With r²SCAN on r²SCAN+rVV10 geometries, we obtain for a surface Si atom (bonded to H and 2 Si, and to O of the adsorbate; level with the adsorbate-free surface's top heavy atom) beside reacted MoO2Cl2 (split into Cl2HMoO (with H from the slab, on Si) and O (on Si)) on H-terminated Si(100)-(2×1) (one H per dimer atom) (surface coverage 0.85 nm⁻²) (remark: other products may be lower) a Bader charge of Si (ground state) of 1.44 e and a Bader charge of Si (with the core hole, counting its charge) of 0.48 e.
Calculations on carbon incorporated on the oxygen sublattice (C_O) in alpha-quartz SiO₂ (P3₂21, #154) (q = +2) with DFT-r2SCAN yield a Bader charge of Si (one atom 3.9 Å from the defect's centre) of 3.21 e and a Bader charge of Si (one atom 4.0 Å from the defect's centre) of 3.21 e.
Calculations on a vacancy of O in Si2N2O (Cmc21) (charge +2, atom: Si with 3 N at 1.65 Å, 2.2 Å from the defect) with DFT-r2SCAN (remark: the vacancy's electrons may be shared out unevenly) yield a Bader charge of Si (ground state) of 2.95 e and a change in the Bader charge of Si (from the perfect crystal) of -0.18 e.
With r²SCAN on r²SCAN+rVV10 geometries, we obtain for a Si atom (in SiH2; bonded to 2 H, and to 2 Ni of the surface; one of 2 alike) of reacted Si2H6 (split into H4Si2 (on Ni) and 2 × H (on Si)) on clean NiSi(010) (Pnma setting, b the shortest axis) (surface coverage 0.89 nm⁻²) (remark: the thin slab distorts; the surface is metastable, as it has a lower form; other products may be lower) a Bader charge of Si (ground state) of 1.50 e, a Bader charge of Si (with the core hole, counting its charge) of 0.51 e and an adsorbate's gain of Bader electrons with the core hole (which overstates the charge transfer) of 1.21.
Calculations on a Si atom (bonded to N and 3 C) of intact adsorbed SiMe3(NMe2) on amorphous Al2O3 with 7.2 F per nm² (coverage 0.90 per nm²) with r²SCAN on r²SCAN+rVV10 geometries (remark: one small patch, and a learned potential made the glass; the surface is metastable, as it has a lower form; a bond of the surface opens) yield a Bader charge of Si (ground state) of 2.83 e, a Bader charge of Si (with the core hole, counting its charge) of 1.97 e and an adsorbate's gain of Bader electrons with the core hole (which overstates the charge transfer) of 0.08.
With DFT-r2SCAN, we obtain for the silicon-tin pair (Si_Hf–Sn_Hf) in monoclinic HfO₂ (charge 0, atom: Si with 4 O at 1.65 to 1.69 Å, part of the defect) a Bader charge of Si (ground state) of 3.15 e.
Calculations on a surface Si atom (bonded to 3 N, and to N of the adsorbate; 0.3 Å below the adsorbate-free surface's top heavy atom) beside intact adsorbed NH3 on bare β-Si3N4(0001) (coverage 0.67 per nm²) with r²SCAN on r²SCAN+rVV10 geometries (remark: the surface is metastable, as it has a lower form) yield a Bader charge of Si (ground state) of 3.05 e and a Bader charge of Si (with the core hole, counting its charge) of 2.98 e.
With DFT-r2SCAN, we obtain for a vacancy on the carbon sublattice (V_C) in 4H-SiC (4H polytype, charge -2, on the C site with 4 Si at 1.89 Å, atom: Si with 3 C at 2.14 to 2.16 Å and 3 Si at 2.46 to 2.47 Å, 1.2 Å from the defect) (remark: the vacancy's electrons may be shared out unevenly) a Bader charge of Si (ground state) of 1.74 e and a change in the Bader charge of Si (from the perfect crystal) of -0.99 e.
Calculations on a surface Si atom (bonded to 4 Co and 2 Si, and to O of the adsorbate; 1.3 Å below the adsorbate-free surface's top heavy atom; one of 2 alike) beside reacted O2 (split into 2 × O (on Si)) on bare CoSi2(111), ending in a Si-Co-Si trilayer (coverage 0.91 per nm²) with r²SCAN on r²SCAN+rVV10 geometries (remark: other products may be lower) yield a Bader charge of Si (ground state) of 1.18 e and a Bader charge of Si (with the core hole, counting its charge) of 0.38 e.
Calculations on a surface Si atom (bonded to 2 Si and Ge; 0.9 Å below the surface's top heavy atom) of bare Si0.5Ge0.5(100), with buckled dimers (p(2×2)) with r²SCAN on r²SCAN+rVV10 geometries (remark: one random arrangement of the alloy) yield a Bader charge of Si (ground state) of -0.14 e.
Calculations on the silicon-hydrogen pair (Si_In–Hᵢ) in cubic In₂O₃ (charge +2, on the In site with 6 O at 2.13 to 2.23 Å, atom: Si with 4 O at 1.67 to 1.69 Å, part of the defect) with DFT-r2SCAN yield a Bader charge of Si (ground state) of 3.16 e.
With r²SCAN (VASP), we obtain for Si on Al's site at the coherent twin boundary on (111) in Al (Fm-3m) a Bader charge of Si (on the site nearest the fault plane) of -1.6 e, a shortest Si-Al distance (on the site nearest the fault plane) of 2.806 Å, a displacement of Si off its site (on the site nearest the fault plane) of 0.00 Å, a Bader charge of Si (far from the fault) of -1.6 e, a shortest Si-Al distance (far from the fault) of 2.808 Å and a displacement of Si off its site (far from the fault) of 0.00 Å.
With DFT-r2SCAN, we obtain for interstitial silicon diffusion in titanium carbide (TiC) (Fm3̄m, #225) a Bader charge of Si (in the lowest state) of 2.58 e, a magnetic moment of Si (in the lowest state) of 0.0 μB, a relaxation volume (in the lowest state) of 17.8 Å³, a shortest Si-C distance (in the lowest state) of 1.83 Å and a shortest Si-Ti distance (in the lowest state) of 2.25 Å.
With DFT-r2SCAN, we obtain for Si_Cu at the (111) extrinsic stacking fault in Cu (Fm3̄m, #225) a Bader charge of Si (on the site nearest the fault plane) of 0.10 e, a distance from Si to its nearest atom (on the site nearest the fault plane) of 2.522 Å, a Bader charge of Si (far from the fault) of 0.10 e, a distance from Si to its nearest atom (far from the fault) of 2.521 Å and a relaxation volume (far from the fault) of 0.7 Å³.
With r²SCAN on r²SCAN+rVV10 geometries, we obtain for a Si atom (bonded to 4 O) of gaseous tetraethoxysilane (Si(OEt)4) (molecule in isolation) a Bader charge of Si (ground state) of 3.19 e and a Bader charge of Si (with the core hole, counting its charge) of 3.41 e.
Calculations on substitutional Si on the Al site at the (112̄0) prismatic stacking fault in aluminum nitride (AlN) (P6₃mc, #186) (fault vector 1/2[11̄01], defect charge q = +1) with DFT-r2SCAN yield a Bader charge of Si (on the site nearest the fault plane) of 3.13 e, a distance from Si to its nearest atom (on the site nearest the fault plane) of 1.759 Å, a Bader charge of Si (far from the fault) of 3.15 e and a distance from Si to its nearest atom (far from the fault) of 1.775 Å.
With r²SCAN on r²SCAN+rVV10 geometries, we obtain for a Si atom (bonded to H and 3 N) of intact adsorbed SiH(NMe2)3 on bare (110) face of RuAl (surface coverage 1.00 nm⁻²) (remark: at best metastable, as a reacted form is lower) a Bader charge of Si (ground state) of 2.93 e.
With DFT-r2SCAN, we obtain for Si on As's site next to a vacancy of As in zinc-blende GaAs (F-43m) (charge 0, atom: Si with 4 Ga at 2.34 to 2.41 Å, part of the defect) a Bader charge of Si (ground state) of -0.08 e.
Calculations on a Si atom (bonded to 3 H and N, and to O of the surface) of intact adsorbed trisilylamine on bare a-InGaZnO₄ (surface coverage 0.86 nm⁻²) with r²SCAN on r²SCAN+rVV10 geometries (remark: one small patch, and a learned potential made the glass; at best metastable, as a reacted form is lower) yield a Bader charge of Si (ground state) of 2.82 e, a Bader charge of Si (with the core hole, counting its charge) of 2.13 e and an adsorbate's gain of Bader electrons with the core hole (which overstates the charge transfer) of 0.36.
Calculations on a surface Si atom (bonded to 4 Ti and Si, and to Hf of the adsorbate; level with the adsorbate-free surface's top heavy atom; one of 2 alike) beside intact adsorbed Hf(NMe2)4 on clean (001) face of TiSi₂ in the C54 structure (surface coverage 0.64 nm⁻²) with r²SCAN on r²SCAN+rVV10 geometries (remark: the thin slab distorts; the surface is metastable, as it has a lower form) yield a Bader charge of Si (ground state) of -0.75 e and a Bader charge of Si (with the core hole, counting its charge) of -1.17 e.
Calculations on a Si atom (in C3H9Si; bonded to 3 C, and to O of the surface) of the adsorbed product of the step O-H* + SiMe3(NMe2) → O-SiMe3* + HNMe2 on hydroxylated β-Ga₂O₃(010) (5.8 terminal OH/nm², 5.8 bridging OH/nm²) (surface coverage 0.73 nm⁻²) with r²SCAN on r²SCAN+rVV10 geometries (remark: the product may have lower forms) yield a Bader charge of Si (ground state) of 2.90 e, a Bader charge of Si (with the core hole, counting its charge) of 2.21 e and an adsorbate's gain of Bader electrons with the core hole (which overstates the charge transfer) of 0.23.
With DFT-r2SCAN, we obtain for Si migration by the vacancy mechanism in TaC (Fm-3m) (on C's site, paired with a vacancy of C) a Bader charge of Si (in the lowest state) of -0.99 e, a magnetic moment of Si (in the lowest state) of 0.0 μB, a relaxation volume (in the lowest state) of 8.6 Å³ and a shortest Si-Ta distance (in the lowest state) of 2.36 Å.
Calculations on a Si atom (bonded to 4 C) of gaseous vinyltrimethylsilane (SiMe3(vinyl)) (isolated molecule) with r²SCAN on r²SCAN+rVV10 geometries yield a Bader charge of Si (ground state) of 2.80 e and a Bader charge of Si (with the core hole, counting its charge) of 1.89 e.
Calculations on a Si atom (bonded to F and 3 C) of gaseous fluorotrimethylsilane (SiMe3F) (molecule in isolation) with r²SCAN on r²SCAN+rVV10 geometries yield a Bader charge of Si (ground state) of 2.92 e and a Bader charge of Si (with the core hole, counting its charge) of 2.18 e.
Calculations on a Si atom (bonded to 4 N) of gaseous tetrakis(isocyanato)silane (Si(NCO)4) (molecule in isolation) with r²SCAN on r²SCAN+rVV10 geometries yield a Bader charge of Si (ground state) of 3.19 e and a Bader charge of Si (with the core hole, counting its charge) of 3.35 e.
With DFT-r2SCAN, we obtain for the silicon-hydrogen pair (Si_Ga–Hᵢ) in wurtzite GaN (charge 0, atom: Si with 1 H at 1.59 Å and 4 N at 1.82 to 1.93 Å, part of the defect) a Bader charge of Si (ground state) of 3.00 e.
Calculations on a Si atom (bonded to 2 F, and to 3 Ru of the surface) of intact adsorbed SiF2 on pristine Ru(0001) (surface coverage 0.99 nm⁻²) with r²SCAN on r²SCAN+rVV10 geometries yield a Bader charge of Si (ground state) of 1.94 e, a Bader charge of Si (with the core hole, counting its charge) of 1.36 e and an adsorbate's gain of Bader electrons with the core hole (which overstates the charge transfer) of 1.43.